Simulation summary

* Mg3Te2S (Cc), -1.5% biaxial strain in the (001) plane: DFT-r2SCAN longest distance from Mg to its first shell of neighbours 2.790 Å, strain normal to the (001) plane 1.152 %
* WMoSc2Mg2O8 (C2/m), pressurized to 10 GPa: DFT-HSE06 (remark: not the ground state) longest distance from Mg to its first shell of neighbours 1.940 Å, change in volume -5.320 %